RbK2CdH5 [I4/mcm, tetragonal]; r2SCAN meta-GGA; electron occupation of the 1s subshell per hydrogen atom 1.6; centre of gravity of the occupied H 1s states with respect to the top of the valence band -1.49 eV
Rb2MnIr3O12 [R-3m]; r2SCAN meta-GGA; local magnetic moment on Mn -2.32 Bohr magnetons; local magnetic moment on Ir 0.60 Bohr magnetons